Computed values

Me3SiCl on pristine IrO2(110), undissociated, 0.83 molecules/nm²
functional: vdW-DF2
remark: the thin slab distorts; at best metastable, as a reacted form is lower in r2SCAN+rVV10
shortest bond length between an Cl atom of the adsorbate and an Ir atom of the surface: 2.54 Å